First-principles data

r2SCAN run on low-density amorphous InGaZnO4 (5.24 g/cm³), O atom (neighbours Ga at 1.77 Å (which has 4 O), Zn at 1.96 Å (4 O), Zn at 1.99 Å (4 O); 3.01 Å from the defect) at an O vacancy holding one H (charge -1; as H on metal; the missing O was bonded to 2 Ga and 1 Zn; nearest metals Ga at 1.8 Å, Zn at 2.0 Å, Ga at 2.8 Å, Zn at 3.1 Å and Zn at 3.6 Å) (remark: such values missed their lab check; a learned potential made the glass; it may ionize in a larger cell; metals trap two of the electrons, and in HSE06 such forms are almost never as stable as charge +1) finished: ¹⁷O C_Q = -4.69 MHz, ηQ = 0.87